| Crystal | Space group | Case | Functional | Remark | Formation energy [eV] |
|---|---|---|---|---|---|
| AgCu2Al4 | #166 | neutral missing Ag atom, 28-site supercell, all Δμ = 0 relative to the elemental phases | MS-B86bl | doubtful: it includes the strain energy of another functional's geometry | 0.8 |
| Y3PdIn5 | #157 | neutral antisite In on the Y sublattice, 27-site supercell, all Δμ = 0 relative to the elemental phases | DFT-PBEsol | - | 2.1 |
| CrTiHfN3 | P3m1 | neutral Cr vacancy, 24-atom cell, from the pure elements | DFT-PBEsol | not the ground state | 0.8 |
| HgTeSe2 | #12 | neutral antisite Te on the Hg sublattice, 36-site supercell, all Δμ = 0 relative to the elemental phases | HSE06+D3(BJ) | doubtful: it includes the strain energy of another functional's geometry | 1.1 |
| ordered In0.25Al0.75As | #156 | neutral missing As atom (site 2 of 4), 32-site supercell, all Δμ = 0 relative to the elemental phases | DFT-HSE06 | doubtful: it includes the strain energy of another functional's geometry | 3.9 |
| HfMoSi4 | #123 | neutral missing Si atom (9-fold site), 24-site supercell, all Δμ = 0 relative to the elemental phases | DFT-HSE06 | doubtful: it includes the strain energy of another functional's geometry | 2.2 |
| Ir2Ni4In2C | #123 | neutral missing C atom, 36-site supercell, all Δμ = 0 relative to the elemental phases | DFT-r2SCAN | - | 0.6 |
| Al4PAsSb2 | #38 | neutral missing As atom, 48-site supercell, all Δμ = 0 relative to the elemental phases | PET-OMat-S (machine-learned potential) | - | 3.4 |